According to LDA on r2SCAN+rVV10 geometries, a free-standing (-111) film of 2 cation layers cut from monoclinic (P21/c) ZrO2 (with 4 H2O taken up on each face per 44 Å² cell) (remark: not checked against measurements; some molecules are loosely bound and turn easily; sensitive to the arrangement of H) has an absolute difference in E_vac between the top and bottom surfaces of 0.00 eV. According to LDA on r2SCAN+rVV10 geometries, a free-standing (100) slab of monoclinic (P21/c) HfO2 with 6 cation layers (with 1 H2O taken up on each face per 27 Å² cell) (remark: not checked against measurements; sensitive to the arrangement of H) has an absolute difference in E_vac between the top and bottom surfaces of 0.00 eV. At the PBEsol on r2SCAN+rVV10 geometries level, a free-standing (-101) film of 8 cation layers cut from monoclinic (P21/c) Hf0.5Zr0.5O2 (Hf and Zr in alternate planes, with 1 HF taken up on each face per 35 Å² cell) (remark: not checked against measurements; sensitive to the arrangement of H) shows an absolute difference in E_vac between the top and bottom surfaces of 0.00 eV.